{"formula": "CuAl2SiN4", "sg": "P-6m2", "xc": "PET-MAD-S 1.6 (machine-learned potential)", "lowest optical phonon at the zone centre (negative if imaginary) [cm⁻¹]": -102.5}